[LAK on r²SCAN geometries] amorphous gallium zinc oxide with an atomic Ga:Zn ratio of 5:1, Ga atom (bonded to 4 O at 1.81 to 1.96 Å), defect-free, quenched sample 5 (remark: such values missed their lab check; a learned potential made the glass): C_Q(⁷¹Ga) = -19.2 MHz